Compound	Symmetry	Functional	Result
YbTaON₂	Pnma	r²SCAN	density 10.98 g/cm³; cohesive energy 6.47 eV/atom; states at Fermi level 0.36 per eV per atom
TiTaTe₄	P3̄1m	r2SCAN+rVV10	density 7.47 g/cm³; energy above competing phases 20 meV/atom; cohesive energy 4.49 eV/atom; states at Fermi level 0.58 per eV per atom
phosphorus oxynitride (PON)	C2	GGA-PBE	density 1.81 g/cm³; energy above competing phases 19 meV/atom; cohesive energy 5.04 eV/atom
AgSn2SbTe4	R-3m	r²SCAN	density 6.66 g/cm³; energy above competing phases 23 meV/atom; cohesive energy 2.79 eV/atom